DFT results

Sc on Si's site next to a vacancy of C in 4H-SiC (space group P63mc) (4H polytype, charge -1, on the C site with 4 Si at 1.88 to 1.90 Å and the Si site with 4 C at 1.88 to 1.89 Å) was studied in DFT (r2SCAN) (remark: the ground state's spin is unsure; the vacancy's electrons may be shared out unevenly), where its Bader partial charge q on one silicon atom lying 2.2 Å from the defect center equals 1.62 e, its average partial charge from Bader analysis of 2 silicon atoms 2.3 Å away from the defect center equals 1.94 e, its average partial charge from Bader analysis of 3 carbon atoms 2.6 Å away from the defect center equals -2.63 e, its Bader partial charge q on one carbon atom lying 2.9 Å from the defect center equals -2.73 e, its Bader partial charge q on one carbon atom lying 3.0 Å from the defect center equals -2.64 e and its Bader partial charge q on one carbon atom lying 3.1 Å from the defect center equals -2.65 e.
A Si atom (in C6H18SbSi2Zn; bonded to 3 C and Sb; one of 2 alike) of the adsorbed product of the step O-ZnCl* + Sb(SiMe3)3 → O-Zn(Sb(SiMe3)2)* + SiMe3Cl (earlier: ZnCl2 binds at O-H and loses Cl as HCl) on α-cristobalite SiO2(101) with 4.9 single silanols per nm² (coverage 0.61 per nm²) was studied in r2SCAN on r2SCAN+rVV10 geometries (remark: the product may have lower forms; less sure, as electrons probably drifted into a level that the hole pulls down), where its net Bader charge of the core-ionized silicon atom, core-hole charge included equals 1.26 e and its extra electrons in the adsorbate's Bader volumes with the core hole relative to the ground state (overestimate of charge transfer) equals 0.08.
Within r2SCAN on r2SCAN+rVV10 geometries, a Si atom (bonded to C and 3 Cl, and to O of the surface) of intact adsorbed SiMeCl3 on hydroxylated m-HfO$_2$($\bar{1}$11) with terminal and bridging OH coverages of 2.3 and 2.3 nm⁻² (areal coverage of 0.76 per square nanometer) (remark: at best metastable, as a reacted form is lower) is found to have an atoms-in-molecules (AIM) charge on Si in the ground state of 2.88 e, a net Bader charge of the core-ionized silicon atom, core-hole charge included of 2.14 e and an extra electrons in the adsorbate's Bader volumes with the core hole relative to the ground state (overestimate of charge transfer) of 0.28.
Within DFT (r2SCAN), the Si$_{\mathrm{Ga}}$-Te$_{\mathrm{P}}$ complex in zincblende GaP (charge 0, atom: Si with 3 P at 2.29 Å and 3 Ga at 2.91 to 2.92 Å, part of the defect) is found to have a QTAIM atomic charge of Si in the ground state of 1.12 e.
A Si atom (in SiH2; bonded to 2 H, and to 2 O of the surface) of reacted SiH2I2 (split into SiH2 (on O) and 2 × I (on Zn)) on hydroxylated (0001) slab of wurtzite ZnO (bridging OH: 5.6 nm⁻²) (areal coverage of 0.92 per square nanometer) was studied in r2SCAN on r2SCAN+rVV10 geometries (remark: the slab has an unscreened polarization field; other products may be lower), where its atoms-in-molecules (AIM) charge on Si in the ground state equals 2.94 e, its net Bader charge of the core-ionized silicon atom, core-hole charge included equals 2.53 e and its extra electrons in the adsorbate's Bader volumes with the core hole relative to the ground state (overestimate of charge transfer) equals 0.49.
Within DFT (r2SCAN), the v$_{\mathrm{N}}$ defect in sinoite (Si$_2$N$_2$O) (q = +3) (remark: metastable, as the same atoms form a lower defect; a lower, rearranged state exists) is found to have a Bader partial charge q on one silicon atom lying 2.2 Å from the defect center of 3.03 e, a Bader partial charge q on one oxygen atom lying 2.7 Å from the defect center of -1.61 e, an average partial charge from Bader analysis of 2 silicon atoms 2.7 Å away from the defect center of 3.08 e, an average partial charge from Bader analysis of 2 nitrogen atoms 2.8 Å away from the defect center of -2.29 e, a Bader partial charge q on one oxygen atom lying 2.8 Å from the defect center of -1.61 e and an average partial charge from Bader analysis of 4 nitrogen atoms 2.9 Å away from the defect center of -2.29 e.
Within DFT (r2SCAN), the Mg$_{\mathrm{In}}$-Si$_{\mathrm{In}}$ complex in zincblende InP (space group F$\bar{4}$3m) (charge 0, atom: Si with 4 P at 2.27 to 2.30 Å, part of the defect) is found to have a QTAIM atomic charge of Si in the ground state of 1.84 e.
The O$_{\mathrm{N}}$-Si$_{\mathrm{B}}$ complex in hexagonal BN (at the measured lattice, charge -2, atom: Si with 2 N at 1.79 to 1.86 Å and 2 B at 2.09 to 2.12 Å, part of the defect) was studied in DFT (r2SCAN), where its QTAIM atomic charge of Si in the ground state equals 1.96 e.